Simulation summary

- W(CO)₆ on clean amorphous InGaZnO₄, 0.86 intact molecules per nm²: RPBE-D3//r2SCAN+rVV10 (remark: not checked against measurements; one small patch, and a learned potential made the glass; a bond of the surface opens) E_ad (negative values indicate attraction to the surface) -0.64 eV
- α-cristobalite SiO₂(101) surface with a single-silanol density of 4.9 nm⁻², reaction O-GaEt2* + H2O + H2O → O-GaEt(OH)* + C2H6 + H2O (co-reactant's ligand exchange; following O-H* + GaEt3 → O-GaEt2* + C2H6; the grafted Ga is bonded to one O and one OH of the surface), 1.63 nm² simulation cell: transition-state theory on ωB97M-V//r2SCAN+rVV10 (remark: r2SCAN+rVV10 missed its lab check on barriers) lg(k/s⁻¹), adsorbed state → TS, at 100 °C -3.0, lg(k/s⁻¹), adsorbed state → TS, at 200 °C 0.2, lg(k/s⁻¹), adsorbed state → TS, at 300 °C 2.3, lg(k/s⁻¹), adsorbed state → TS, at 400 °C 3.8